{"formula": "Na3B5O8S", "sg": "#14", "xc": "DFT (r2SCAN)", "shortest B–O bond length [angstrom]": 1.35, "shortest B–S bond length [angstrom]": 1.82, "shortest Na–O bond length [angstrom]": 2.31}
{"formula": "TlCdZnCl5", "sg": "#15", "xc": "r2SCAN+rVV10", "absolute value of eQV_zz/h at the zinc nucleus [MHz]": 4.07, "highest-frequency Zn NQR line [MHz]": 1.17}
{"formula": "Ta3Ni2Pt3", "sg": "Immm", "xc": "DFT (r2SCAN)", "elastic constant C11 [GPa]": 348, "elastic constant C12 [GPa]": 206, "elastic constant C13 [GPa]": 225, "elastic constant C22 [GPa]": 396, "elastic constant C23 [GPa]": 218, "elastic constant C33 [GPa]": 291}
{"formula": "Tl2BeBr4", "sg": "P21/m", "xc": "r2SCAN+rVV10 shifted to the HSE06 gap", "energy at which direct absorption first reaches 1 per micrometre [eV]": 4.28, "calculated blueshift of the absorption onset from the bandgap [eV]": 0.17, "energy at which direct absorption first reaches 10 per micrometre [eV]": 4.71, "optical absorption coefficient for vertical transitions at a wavelength of 589 nm [per μm]": 0.00, "ideal PCE at 0.5 μm absorber thickness (direct transitions only) [%]": 0.0}
{"formula": "MgNH (magnesium imide)", "sg": "#175", "xc": "r2SCAN shifted to the HSE06 gap", "energy at which direct absorption first reaches 1 per micrometre [eV]": 3.58, "calculated blueshift of the absorption onset from the bandgap [eV]": 0.07, "energy at which direct absorption first reaches 10 per micrometre [eV]": 4.55, "optical absorption coefficient for vertical transitions at a wavelength of 589 nm [per μm]": 0.00, "ideal PCE at 0.5 μm absorber thickness (direct transitions only) [%]": 0.9}
{"formula": "La3PtCu", "sg": "#2", "xc": "DFT (r2SCAN)", "mean atomic volume [Å³ per atom]": 29.1}
{"formula": "Sc5Rh4Si10", "sg": "#127", "xc": "DFT (r2SCAN)", "maximum ρλ over the transport axes [×10⁻¹⁶ Ω m²]": 45.1}
{"formula": "Bi2Ti3(PO4)6", "sg": "#146", "xc": "DFT (r2SCAN)", "mean atomic volume [Å³ per atom]": 13.1}
{"formula": "SmGa", "sg": "#63", "xc": "DFT (r2SCAN)", "mean imaginary dielectric constant ε₂ due to interband transitions at wavelengths of 800 to 2500 nm": 23}
{"formula": "Mg4Ag5Al", "sg": "#123", "xc": "DFT (r2SCAN)", "Fermi-level DOS projected onto Ag 4d orbitals (per eV per Ag atom)": 0.029, "Fermi-level DOS projected onto Al 3p orbitals (per eV per Al atom)": 0.31}
{"formula": "SrPtZn2", "sg": "#166", "xc": "DFT (r2SCAN)", "g(EF) [per eV per atom]": 0.45}
{"formula": "K3ZnH5", "sg": "I4/mcm", "xc": "DFT (r2SCAN)", "elastic constant C11 [GPa]": 29.9, "elastic constant C12 [GPa]": 9.4, "elastic constant C13 [GPa]": 12.0, "elastic constant C33 [GPa]": 38.5, "elastic constant C44 [GPa]": 15.0, "elastic constant C66 [GPa]": 13.7}
{"formula": "RbLiRuO4", "sg": "#173", "xc": "hybrid DFT (HSE06)", "largest sphere-integrated Ru moment magnitude [Bohr magnetons]": 0.83, "largest sphere-integrated O moment magnitude [Bohr magnetons]": 0.19}
{"formula": "Sc4GeS2", "sg": "#63", "xc": "DFT (r2SCAN)", "interband ε2 at 3 eV": 9.3, "interband ε2 at 5 eV": 7.0}
{"formula": "K2TbYSe4", "sg": "P2/m", "xc": "hybrid DFT (HSE06)", "remark": "4f levels left out", "calculated Eg (direct) [eV]": 2.72}
{"formula": "KCuMoCl6", "sg": "#15", "xc": "r2SCAN+U+rVV10", "absolute value of eQV_zz/h at the copper nucleus [MHz]": 92.9, "highest-frequency Cu NQR line [MHz]": 46.5, "EFG tensor eigenvalue Vzz for Mo [×10²¹ V/m²]": 2.83, "Mo-site field-gradient asymmetry parameter": 0.08, "absolute value of eQV_zz/h at the molybdenum nucleus [MHz]": 1.51, "highest-frequency Mo NQR line [MHz]": 0.451}